compound  symmetry  method  mean Bader charge (Rb) [e]  mean Bader charge (K) [e]  mean Bader charge (Na) [e]  mean Bader charge (I) [e]
Na2K3RbI6  C2/m  r2SCAN+rVV10  0.80  0.82  0.88  -0.84